Simulation summary

When CoAsS [Pca21] is calculated with PBEsol+DMFT, the max. long-lived d moment (PM state) is 0.000 μB and the max. instantaneous d moment is 1.327 μB.
We ran PBEsol+DMFT on TiPt2O6 [P-31m] and found that its max. long-lived d moment (PM state) is 0.000 μB and its max. instantaneous d moment is 1.150 μB.